First-principles data

Formula, Symmetry, Case, Theory, Remark, Work function [eV]
InBi (indium bismuthide), #216, "(110) face, 14.5 Å film", DFT-PBE, -, 4.13
YGaSe3, #156, "two-dimensional (2D) nanosheet, 2 layers", PBE+D3(BJ), doubtful, 6.52